First-principles data

Crystal  Symmetry  Case  Method  Remark  Result
HCOOH on Ir(111) precovered with C5HF6O2 (hfac) at 1.9 per nm²  -  1.61 nm² cell, hfac: hexafluoroacetylacetonate  r2SCAN+rVV10//rev-vdW-DF2  the same calculation in rev-vdW-DF2 missed its lab check on clean surfaces; the clean surface's cell may differ in width  ΔE_ads relative to the clean surface (positive = weaker adsorption) -0.05 eV
interstitial B atom diffusing along the (131) twin boundary of C54-structure TiSi₂  -  a < b < c  r²SCAN  not checked against measurements  migration activation energy Ea,m parallel to [101̄] 1.97 eV; Em (in-plane, ⊥ [101̄]) 1.97 eV; minimum migration barrier over directions, relative to the bulk value 0.27 eV; migration barrier in the easiest direction minus the bulk's, plus the segregation energy -0.05 eV
perovskite SrZrO₃ with 1 In_Zr and 1 Ta_Zr substitutions in 8 formula units  -  minimum-energy configuration among those examined, no residual stress, sp. gr. P1̄  HSE06 on r2SCAN+rVV10 geometries  not checked against measurements  calculated band-gap energy 4.7 eV
Si(100)-(2×1), with one H on each dimer atom, then modified (added HF: 5.1 per nm²)  -  recoil ejection of SiF3 from the surface, kick along the outward normal to the group SiF3 as a whole, which has 1 Si-Si bond to the surface and whose Si lies 1.48 Å below the highest atom, 1.18 nm² cell at 0 K, one trajectory after a recoil of 5.412 eV  r2SCAN molecular dynamics  -  kinetic energy of SiF₃ along the surface normal at t = 298.3 fs 0.07 eV; kinetic energy of SiF₃ along the surface normal at t = 430.3 fs 0.06 eV
α-cristobalite SiO2(101) with 2.4 OSiMe3 and 2.4 OH per nm²  -  F atom (bonded to C of the surface) of reacted ClF3 (split into CH3Cl (with CH3 from the slab, with no bond to the surface), CH3F (with CH3 from the slab, with no bond to the surface) and 2 × F (on Si)), coverage 0.61 per nm²  PBEsol ΔSCF on r2SCAN+rVV10 geometries  not checked against measurements; one of several forms of this termination; other products may be lower  core-level F 1s binding-energy shift relative to F bonded to Cl in gaseous ClF₃, a mean over 3 such atoms -1.53 eV
wurtzite ZnO  P63mc  Sn on Zn's site next to interstitial H, net spin 0 μB at charge +3 and 1 μB at charge +2, in a metastable form at charge +3  DD-r2SCAN  one charge is never the lowest (negative U); the pair isn't bound at some charges; one vibration describes it poorly; from an extrapolated curve; such barriers missed their lab check, and real ones can be far lower  classical barrier for electron capture at charge state +3 (configuration-coordinate diagram) 0.07 eV
Cl at the coincidence interface of Ir(111) with N-terminated WC-type TaN(0001)  -  one solute atom per 1.02 nm², matched at 16:13 surface cells, rotated by 13.9°, TaN strained by 2.7% and 2.7%  GGA-PBEsol  the same calculation in r2SCAN missed its lab check; an idealized interface, with no sites tried inside the TaN; the fracture surfaces are metastable  change in ideal work of separation per segregant atom, Rice-Wang thermodynamic model, segregant on the TaN fracture surface (negative if embrittling) -4.04 eV
SiC  F-43m  interstitial B at the Si core of the 90° Shockley partial, Burgers vector 1/6⟨112⟩, line along ⟨110⟩, glide plane (111), core structure: glide set, with the double-period reconstruction, one defect per 12.3 Å of line  r²SCAN  -  shortest interatomic distance from B in the bulk crystal (charge state +3) 1.74 Å; net charge on the boron atom from Löwdin population analysis, for the bulk defect with total charge +3 0.20 e
luzonite Ga3AlAs4  P-43m  interstitial N, an ordered alloy  HSE  -  shortest N–As separation, defect charge +1 1.76 Å; shortest N–As separation, defect charge 0 1.80 Å; shortest N–Al separation, defect charge -1 1.83 Å
2H-AlN  -  defect pair of a vacant Al site and a Sc-on-Al substitution, charge -1, spin 1, about Cs symmetry, nucleus: Al with 4 N at 1.87 to 1.89 Å, 1.89 Å from the atom with the most spin, mean of 2 alike  DD-PBE0 on HSE06 geometries  -  ²⁷Al quadrupolar coupling constant 3.71 MHz; Voronoi spin population of the atom 0.004 electrons
Nb_Ni in NiSi(010) (Ni/Si-terminated, site depth 3.3 Å)  -  cell edges b₀ < a₀ < c₀  RPBE on rescaled rev-vdW-DF2 geometries  the same calculation in rev-vdW-DF2 missed its lab check on pure metals  Nb_Ni defect formation energy (μ_Nb from solid Nb, μ_Ni from ferromagnetic bulk Ni) 1.66 eV; energy change on moving the impurity to this site from an equivalent site 5.0 Å below the surface -0.16 eV
chlorinated monoclinic HfO2(-111), with 9.2 Cl per nm²  -  reaction Hf(SCH3)4* → Hf vacancy + Hf(SCH3)4(g) at a top Hf atom (originally bonded to 4 O and 3 Cl), 1.31 nm² cell  rev-vdW-DF2//r2SCAN+rVV10  not checked against measurements; includes the strain of a crowded layer; may include a rearrangement of the surface  E_des of the etch product 2.50 eV
non-crystalline In–Ga–Zn oxide with [In]:[Ga]:[Zn] = 2:3:1  -  H atom (neighbours Ga at 1.60 Å (which has 4 O), In at 2.31 Å (5 O); nearest O at 2.58 and 2.63 Å) at an O vacancy holding one H (charge +1; as H on metal; the missing O was bonded to 2 In and 2 Ga; nearest metals Ga at 1.9 Å, Ga at 2.4 Å, In at 2.4 Å, In at 2.8 Å and In at 3.4 Å)  r²SCAN  such values missed their lab check, which had only other elements; a learned potential made the glass  quadrupolar coupling C_Q(²H) 0.066 MHz; electric-field-gradient (EFG) asymmetry η 0.15
oxygen vacancy with incorporated hydrogen near the interface between amorphous HfO₂ and the amorphous Al₂O₃ beneath it  -  at a depth of 1.9 Å in amorphous Al₂O₃ from interface 1  r²SCAN  one site in one model; a lower structure may be missing; not checked against measurements  binding energy with respect to atomic H (positive = exothermic binding) at EF = EV + Eg/2 of amorphous HfO₂ 2.72 eV
the aqueous cleavage of the Si-O bond of Si(SiH3)3-OH (a cluster model of silicon) by water  -  3 further explicit waters, in pure water, an alternative to the lowest path found, associative path  PBE0-D3(BJ)/SMD//B3LYP-D4  this method missed its lab check  effective activation Gibbs energy at 25 °C (maximum rise above the lowest preceding minimum, reactants included) 102.0 kJ/mol
Al₂O₃/Al₀.₂₅Ga₀.₇₅N(0001) stack  -  Ga atom (bonded to 1 O at 1.93 Å and 3 N at 1.94 to 1.95 Å; bonded to the added O; 1.6 Å into the Al0.25Ga0.75N from the interface at the N face (000-1) of Al0.25Ga0.75N) at an N dangling bond (backed by three Ga) with O in place of the N (charge 0; 1.2 Å into the Al0.25Ga0.75N from the interface at the N face (000-1) of Al0.25Ga0.75N) in a stack  PBEsol ΔSCF on HSE06 geometries  atoms' shifts narrowly missed their lab check; one small model of the interface; the glass has partly ordered  Ga 2p XPS peak shift towards higher binding energy from the mean peak position inside defect-free Al₀.₂₅Ga₀.₇₅N 0.33 eV; initial-state Ga 2p CLS vs. the mean line of the defect-free Al₀.₂₅Ga₀.₇₅N interior 0.15 eV; Ga 2p CLS, final-state term (zero at the mean line inside defect-free Al₀.₂₅Ga₀.₇₅N) 0.18 eV
trigonal Ta₂N  P3̄1m, #162  S at an interstitial site, preferred site, S from H₂S with H₂ evolution  PBEsol on rescaled r2SCAN geometries  not checked against measurements; the lowest interstitial has a host atom off its site, which may take a high barrier to reach; in the undisturbed crystal it would dissolve less, bind to vacancies more strongly and perhaps move faster  heat of solution without zero-point correction 2.70 eV; ZPE-corrected solution energy (ZPE from r2SCAN) 2.65 eV
Ag:Hf₀.₅Zr₀.₅O₂ in the antipolar Pbca phase, 6.25 cation% Ag, with compensating V_O on 4.69% of O sites  -  fully relaxed, single Hf₁₅Zr₁₅Ag₂O₆₁ SQS  r2SCAN+rVV10  -  average Bader charge of Ag 0.64 e; average Bader charge of Hf 2.72 e; average Bader charge of Zr 2.67 e; average Bader charge of O -1.35 e
oxygen vacancy with incorporated nitrogen near the interface between amorphous HfO₂ and the amorphous InGa₃Zn₂O₈ beneath it  -  at a depth of 5.8 Å in amorphous HfO₂ from interface 1  r²SCAN  one site in one model; a lower structure may be missing; the defect moves or rebonds away from this site; includes a wider rearrangement of the stack; not checked against measurements  binding energy of N relative to a free N atom (positive if bound), charge state +2 before and after binding 1.98 eV; binding energy Eb referenced to an isolated N atom, positive for a bound state, for the Fermi level at the conduction band minimum of amorphous InGa₃Zn₂O₈ 1.98 eV
rhombohedral LaAlO3  R-3c  vacancy of O next to a vacancy of O, charge 0, atom: O with 2 Al at 1.89 to 1.92 Å and 4 La at 2.57 to 2.79 Å, 2.7 Å from the defect  r2SCAN ΔSCF  such values missed their lab check  ΔEB(O 1s) relative to the perfect crystal 0.02 eV; O 1s BE shift due to initial-state effects, relative to the perfect lattice 0.18 eV; final-state contribution to the O 1s core-level shift relative to the perfect crystal -0.16 eV
gas-phase dissociative ionization e⁻ + Sn(OH)(iPr-amd) → Sn(OH) + iPr-amd⁺ (rearranged) + 2 e⁻  -  iPr-amd: N,N'-diisopropylacetamidinato  r2SCAN-D4//ωB97X-D3(BJ)  not checked against measurements  thermochemical onset at 0 K 9.14 eV
monoclinic ZrO₂  -  defect pair of a Sc-on-Zr substitution and a Ga-on-Zr substitution, charge -1, spin 1/2, about C1 symmetry, nucleus: Zr with 7 O at 2.05 to 2.28 Å, 2.28 Å from the atom with the most spin  DD-PBE0 on HSE06 geometries  this charge is never the stable one; the isotropic part lacks core polarization  anisotropic component (A∥ − A_iso)/2 of the ⁹¹Zr hyperfine tensor 0.57 MHz
W solute at the fcc Rh Σ3 (112)[11̄0] STGB  -  substituted for Rh, areal solute concentration 5.65 atoms/nm²  LAK + Landauer transport  the same calculation in r2SCAN missed its lab check on pure metals' clean boundaries; the solute hardly binds there; the solute's site lies off the boundary plane; may not be converged  increase in resistance-area product over the clean boundary 0.232 fΩ m²; resistance–area product (RA) 0.580 fΩ m²; mean electron reflection probability 57.5 %; conductance per area from the Landauer formula 0.9920 ×10¹⁵ S/m²
non-crystalline In–Ga–Zn oxide with [In]:[Ga]:[Zn] = 2:1:1  -  O atom (neighbours Ga at 1.82 Å (which has 4 O), In at 2.25 Å (6 O), In at 2.31 Å (6 O), In at 2.39 Å (6 O); 2.19 Å from the defect) at an O vacancy (charge +2; the missing O was bonded to 2 In and 1 Ga; nearest metals In at 2.0 Å, In at 2.3 Å, Ga at 2.5 Å, In at 3.1 Å and In at 3.4 Å), spectrum broadened by 1 eV, photon energies calibrated using the experimental ZnO peak  r2SCAN with half a core hole  such values missed their lab check; a learned potential made the glass; includes a lasting rearrangement of the glass  O K-edge onset energy (σ = 0.25 Mb) 531.81 eV; intensity-weighted mean energy of the O K-edge absorption (528–548 eV) 538.30 eV; O K-edge XAS peak position (1st of 2 peaks) 533.7 eV; E_peak (O K-edge XAS, 2nd of 2 peaks) 538.5 eV